Calculated properties

compound & space group & case & functional & ionization energy [eV] \\
\hline
CaCuP4O12 & C2/c & (11-1) surface, ending in O (out of PO) over half a plane of P, 3 O, P (out of PO) and O, from the bulk band edges & HSE & 10.05 \\